Formula, Space group, Case, Functional, Remark, Result
YAuSi, Pnma, "(001) surface, 11.6 Å film", PBEsol, -, mean distance to the nearest neighbour 2.688 Å; distance between the film's outermost nuclei 10.45 Å; shortest distance between two atoms 2.537 Å
Ti3FeRh2 intermetallic, P4/mmm, "(110) slab, 4.1 Å film", r²SCAN, -, mean distance to the nearest neighbour 2.462 Å; distance between the film's outermost nuclei 2.206 Å; shortest distance between two atoms 2.363 Å
MnCo5 intermetallic, P4/mmm, "(110) slab, 5.2 Å film", PBEsol, -, mean distance to the nearest neighbour 2.415 Å; distance between the film's outermost nuclei 4.049 Å; shortest distance between two atoms 2.379 Å
K2HgGeSe4, I-42m, "(100) slab, 15.9 Å film", HSE06, -, mean distance to the nearest neighbour 2.651 Å; distance between the film's outermost nuclei 14.88 Å; shortest distance between two atoms 2.372 Å
Ir2AuZn3, P4/mmm, "(110) surface, 8.7 Å film", r²SCAN, -, mean distance to the nearest neighbour 2.587 Å; distance between the film's outermost nuclei 6.901 Å; shortest distance between two atoms 2.523 Å
InSeO3F, P-1, "(001) surface, 19.6 Å film", PBEsol, -, mean distance to the nearest neighbour 1.854 Å; distance between the film's outermost nuclei 18.65 Å; shortest distance between two atoms 1.692 Å
Ag2CrGaF8, Cmmm, "(010) surface, 3.8 Å film", HSE06, -, mean distance to the nearest neighbour 1.987 Å; distance between the film's outermost nuclei 2.421 Å; shortest distance between two atoms 1.871 Å
BaCaIrGa intermetallic, R3m, "(11-20) slab, 6.5 Å film", r²SCAN, -, mean distance to the nearest neighbour 2.723 Å; distance between the film's outermost nuclei 5.204 Å; shortest distance between two atoms 2.413 Å
Na2TlPO4, I-42m, "(100) slab, 14.1 Å film", HSE06, -, mean distance to the nearest neighbour 1.886 Å; distance between the film's outermost nuclei 12.83 Å; shortest distance between two atoms 1.530 Å
SrZnOTe, Cmc21, "(100) surface, 10.6 Å film", HSE06, -, mean distance to the nearest neighbour 2.230 Å; distance between the film's outermost nuclei 9.046 Å; shortest distance between two atoms 1.837 Å
LuFe2Si2, I4/mmm, "(100) surface, 7.7 Å film", PBEsol, -, mean distance to the nearest neighbour 2.362 Å; distance between the film's outermost nuclei 6.144 Å; shortest distance between two atoms 2.219 Å
Mg2YAu, Cmcm, "(001) surface, 12.0 Å film", r²SCAN, -, mean distance to the nearest neighbour 2.811 Å; distance between the film's outermost nuclei 11.03 Å; shortest distance between two atoms 2.720 Å
barium silver silicide BaAgSi, P6_3/mmc, "(11-20) slab, 6.6 Å film", r²SCAN, -, mean distance to the nearest neighbour 2.770 Å; distance between the film's outermost nuclei 4.441 Å; shortest distance between two atoms 2.416 Å
cadmium mercury sulfide CdHgS2, R3m, "(11-20) slab, 4.1 Å film", r²SCAN, -, mean distance to the nearest neighbour 2.466 Å; distance between the film's outermost nuclei 2.487 Å; shortest distance between two atoms 2.458 Å
ScIrGa2, Cmcm, "(110) surface, 11.5 Å film", r²SCAN, -, mean distance to the nearest neighbour 2.539 Å; distance between the film's outermost nuclei 10.21 Å; shortest distance between two atoms 2.476 Å
YTaIr2Sb2, Pmn21, "(010) surface, 9.0 Å film", r²SCAN, -, mean distance to the nearest neighbour 2.615 Å; distance between the film's outermost nuclei 6.841 Å; shortest distance between two atoms 2.422 Å
BaZnGa, Pnma, "(010) surface, 9.7 Å film", r²SCAN, -, mean distance to the nearest neighbour 2.784 Å; distance between the film's outermost nuclei 8.964 Å; shortest distance between two atoms 2.481 Å
CaBiS2Br, C2/m, "(100) slab, 13.2 Å film", HSE06, -, mean distance to the nearest neighbour 2.661 Å; distance between the film's outermost nuclei 11.62 Å; shortest distance between two atoms 2.448 Å
CaGa2SiN4, I-42m, "(100) slab, 9.8 Å film", HSE06, -, mean distance to the nearest neighbour 1.864 Å; distance between the film's outermost nuclei 9.151 Å; shortest distance between two atoms 1.716 Å
TiSn3S7Se, Pm, "2D sheet, 2 layers", HSE06+D3, -, mean distance to the nearest neighbour 2.514 Å; height between the outermost atoms 9.207 Å; mean spacing of the layers 6.144 Å
La6PAs5, C2/m, "(010) slab, 12.9 Å film", r²SCAN, -, mean distance to the nearest neighbour 2.972 Å; distance between the film's outermost nuclei 10.77 Å; shortest distance between two atoms 2.886 Å
Cr3Pd2 intermetallic, I4/mmm, "(110) slab, 5.9 Å film", r²SCAN, doubtful, mean distance to the nearest neighbour 2.526 Å; distance between the film's outermost nuclei 4.373 Å; shortest distance between two atoms 2.444 Å
scandium monoselenide, P-6m2, "(11-20) slab, 5.4 Å film", r²SCAN, -, mean distance to the nearest neighbour 2.671 Å; distance between the film's outermost nuclei 4.007 Å; shortest distance between two atoms 2.622 Å
Li6NCl3, P-3m1, "(11-20) surface, 5.4 Å film", HSE06, -, mean distance to the nearest neighbour 2.159 Å; distance between the film's outermost nuclei 5.107 Å; shortest distance between two atoms 1.855 Å